Calculations on the reaction Ru(dmpd)* + H* → Ru* + Hdmpd* on Ru(10-15) (Hdmpd: 2,4-dimethyl-1,3-pentadiene, dmpd: 2,4-dimethylpentadienyl) with rev-vdW-DF2 (remark: this method missed its lab check; the saddle is only one stage's, and another may be higher; DFT didn't follow the whole path) yield an E_a relative to separately adsorbed reactants of 1.29 eV.